DFT results

When Ca2Pt2SiGe (P21) is calculated with HSE, the theoretical bandgap is 0.0 eV.
We ran rVV10 on Hf2 Se4 Ta1 Te2 (C2/m, #12) and found that its D(E) averaged from about 0.2 eV below to about 0.2 eV above E$_{F}$ is 0.404 states/eV per atom, its polycrystalline shear modulus in the Voigt-Reuss-Hill approximation is 20.13 GPa, its Young's modulus (Voigt–Reuss–Hill average) is 49.62 GPa and its VRH Poisson's ratio is 0.233.
We ran DFT-LDA on a (001)-oriented surface of Bi1 Ca2 Na3 O6 (Fddd, #70) (slab thickness = 5.0 Å) and found that its ionisation energy is 3.8 eV.
We ran vdW-DF2 on a neutral Ga vacancy (V$_\text{Ga}$) (site 3 of 4) in ordered Ga$_{0.7}$Al$_{0.3}$ (P-1, #2) (30-atom simulation cell, Ga-rich chemical potentials) (remark: doubtful: it includes the strain energy of another functional's geometry) and found that its defect formation energy is -1.0 eV.
We ran MS1 on In8 Po1 S7 Se4 (Cm, #8) (closely spaced impurity pair) (remark: doubtful: it includes the strain energy of another functional's geometry) and found that its energy of the pair relative to the two isolated defects is 0.297 eV.
We ran r²SCAN on In substituting for Zn in LaPdZnGe2 (I-4m2) (1 in 5) and found that its lattice parameter a is 4.286 Å, its unit-cell parameter c is 10.71 Å, its avg. dopant–NN distance (4 neighbors) is 2.692 Å and its ΔV$_{atom}$/V$_{atom}$ is 1.700 %.
We ran r2SCAN+D3(BJ) on Hf1 Se2 Ta1 Te2 (P2/m, #10) and found that its lattice parameter a is 6.428 Å, its unit-cell edge length b is 3.696 Å, its unit-cell parameter c is 6.612 Å, its calculated density is 8.176 g/cm³, its average nearest-neighbor distance is 2.683 Å and its cell angle beta (conventional cell) is 92.91 deg.
We ran PBEsol+D3 on a (11-20)-oriented surface of Au2 In1 Sb1 (R-3m, #166) (slab thickness = 4.2 Å) (remark: doubtful) and found that its D(E) averaged from about 0.2 eV below to about 0.2 eV above E$_{F}$ is 0.332 states/eV per atom.
When Ta1 W7 (P-4m2, #115) is calculated with AM05, the D(E) averaged from about 0.4 eV below to about 0.4 eV above E$_{F}$ is 0.510 states/eV per atom.
We ran GGA-PBEsol on Al1 Cu1 S1 Te1 (Cc, #9) and found that its effective mass of electrons is 0.15 m0.
When BeCd4Se2S3 (C2) is calculated with GGA-PBEsol, the effective mass of electrons is 0.13 m0.
We ran HSE12s on a neutral Pt-on-Se antisite (site 2 of 2) in Pt3TeSSe4 (P3) (27-atom cell) and found that its D(E) averaged from about 0.4 eV below to about 0.4 eV above E$_{F}$ is 0.155 states/eV per atom.
When Cu8 Ga1 Ge2 (Immm, #71) is calculated with HSE, the theoretical bandgap is 0.0 eV.
When a (010)-oriented surface of Cu2 Mn1 Zn6 (C2/m, #12) (slab thickness = 5.7 Å) is calculated with HSE12 (remark: not the ground state), the net spin moment is 0.5 μB/atom.
We ran HSE on a (11-20)-oriented surface of Au1 Bi1 Sr1 (P-6m2, #187) (slab thickness = 9.5 Å) (remark: doubtful: it includes the strain energy of another functional's geometry) and found that its surface energy is 0.6 J m-2.
When ordered CsRb$_{2}$Au$_{3}$Sb$_{1.5}$As$_{0.5}$ (Pm, #6) is calculated with HSE (remark: doubtful: it includes the strain energy of another functional's geometry), the ΔE$_{mix}$ vs. R-3m CsRb$_{2}$Au$_{3}$Sb$_{2}$ and R-3m CsRb$_{2}$Au$_{3}$As$_{2}$ is 1.634 meV per atom.
We ran r²SCAN on a Be dopant on an Al site (Be$_\text{Al}$) in Al2 Ru1 (Fddd, #70) (1/32 substitution) and found that its ΔE$_{sub}$ is 1.0 eV.
When a neutral Sc-on-Zn antisite defect (Sc$_\text{Zn}$) in Al2 Pd1 Sc4 Zn1 (R-3m, #166) (32 atoms per supercell, pure elements as reference) is calculated with GGA-PBEsol, the defect formation energy is 1.2 eV.
We ran r²SCAN on a neutral Sc vacancy (V$_\text{Sc}$) in F6 Li1 Sc1 Tl2 (Fm-3m, #225) (40 atoms per supercell, pure elements as reference) and found that its defect formation energy is 13.2 eV.
We ran r²SCAN on a Ga dopant on a Ge site (Ga$_\text{Ge}$) (site 2 of 3) in Au3 Ge4 La2 Pd1 (P-4m2, #115) (1/16 substitution) and found that its lattice parameter a is 4.444 Å, its unit-cell parameter c is 10.46 Å, its avg. dopant–NN distance (4 neighbors) is 2.598 Å and its ΔV$_{atom}$/V$_{atom}$ is -0.193 %.
We ran HSE on a (010)-oriented surface of S2 Sc6 Se1 Te3 (C2/m, #12) (slab thickness = 5.8 Å) and found that its theoretical bandgap is 0.0 eV.
When chalcopyrite lithium gallium ditelluride is calculated with DFT-LDA, the effective mass of electrons is 0.47 m0.
We ran r2SCAN+D3(BJ) on a sheet of TiSnSe4 (C2/m) (4 layers) and found that its D(E) averaged from about 0.2 eV below to about 0.2 eV above E$_{F}$ is 0.281 states/eV per atom.
We ran MACE-MPA-0 (machine-learned potential) on C4 Gd1 Y1 (Cmmm, #65) and found that its ΔE$_{mix}$ vs. I4/mmm YC$_{2}$ and I4/mmm GdC$_{2}$ is 3.461 meV per atom.
We ran GGA-PBEsol on a neutral Pd self-interstitial (Pd$_\text{i}$) in Pd4 Sb4 Sr3 (Immm, #71) (33-atom simulation cell) and found that its D(E) averaged from about 0.4 eV below to about 0.4 eV above E$_{F}$ is 0.439 states/eV per atom.
When Cu substituting for Ga in Pt4GaSi (P4/mmm) (1 in 4) is calculated with r²SCAN, the lattice parameter a is 4.045 Å, the unit-cell parameter c is 5.783 Å, the avg. dopant–NN distance (8 neighbors) is 2.509 Å and the ΔV$_{atom}$/V$_{atom}$ is -0.394 %.
When a Mo dopant on a Cu site (Mo$_\text{Cu}$) in copper(I) tetracyanoborate (CuBC$_{4}$N$_{4}$) (P-43m, #215) (1/4 substitution) is calculated with HSE12s (remark: doubtful: the run may have ended in a false, metastable or unconverged electronic or spin state), the theoretical largest gap near E$_{F}$ is 1.423 eV.
When the (11-20) surface of ZrTiB4 (P6/mmm) (7.7 Å film) is calculated with r2SCAN+D3(BJ), the D(E) averaged from about 0.2 eV below to about 0.2 eV above E$_{F}$ is 0.400 states/eV per atom.
We ran HSE on ordered Mg$_{0.75}$Zn$_{0.25}$S$_{0.5}$Se$_{0.5}$ (Pm, #6) and found that its ΔE$_{f}$ is -1.3 eV/atom.
When O4 Ti1 V1 (Pmma, #51) is calculated with HSE (remark: doubtful), the theoretical bandgap is 0.7 eV.
We ran r2SCAN-L on Ni substituting for Cu in TiCu2Al (Fm-3m) (1 in 16) and found that its D(E) averaged from about 0.4 eV below to about 0.4 eV above E$_{F}$ is 0.424 states/eV per atom.
When the (010) surface of Ni2Zr3Ge4 (C2/m) (8.0 Å film) is calculated with HSEsol, the work function is 4.3 eV.